Calculated properties

Compound & Space group & Theory & Result \\
\hline
C$_{10}$H$_{6}$N$_{4}$O$_{4}$S$_{2}$ & P2$_{1}$/c & r²SCAN+rVV10 & volume 10.7 Å^3/atom \\
Ca3Ag6Sn5 & Immm & DFT-r2SCAN & colour parameter L* 80; colour parameter a* -3; b* 2; CIELAB chroma C* 4 \\